Computed values

According to r2SCAN, Ir1 La3 Ni2 Sn3(10-10) surface in P-62m (6.4 Å slab) has a computed band gap of 0.0 eV.

According to PBEsol, Ta3 W5 in Im-3m has a volume of 16 Å³/atom.

According to r2SCAN, Ge2 Pt1 Zr2(100) surface in P4/mbm (6.5 Å slab) has a computed band gap of 0.3 eV.

At the HISS level, Cl6 Cs2 Ru1(110) surface in Fm-3m (3.6 Å slab) shows a largest spin moment on one atom of 1.655 μB.

According to r2SCAN-L, a Ta dopant on a Te site in a sheet of Se2 Te1 (1 out of 16) (remark: doubtful) has a work function of 4.7 eV.

At the v2-sregTM level, Ag substituting for Rh (site 5 of 7) in RhCo in P3m1 (14.3% Ag) shows a density of states within about 0.4 eV of the Fermi level of 1.155 states/eV per atom, a spin polarisation near the Fermi level of -27.03 %, a net spin moment of the cell of 14.76 μB and a largest spin moment on one atom of 1.995 μB.

At the PBEsol level, C2 Ga1 Sb1 Sc4 in P-6m2 shows a lowest optical phonon at the zone centre (negative if imaginary) of 69.28 cm⁻¹.

According to LDA, an As dopant on a Se site (site 2 of 4) in Cr1 Mo2 S2 Se4 in P3m1 (1 out of 16) (remark: doubtful: it includes the strain energy of another functional's geometry) has a substitution energy of 2.6 eV.